Simulation summary

PBEsol + non-self-consistent spin-orbit coupling on rescaled r²SCAN geometries gives a free-standing [0001] NW (diameter 0.62 nm) of Pt₂Al₃ in No. 164 (10 atoms per repeat, as Al6Pt4) a density of states at the Fermi level (broadened, with the Fermi level inside its gap) of 0.0330 states/(eV atom). LDA on PBEsol geometries predicts that non-crystalline Ru₆₅Mo₃₅ (melt-quenched) (remark: a learned potential made the glass) has a density of states at the Fermi level of 0.92 states/(eV atom).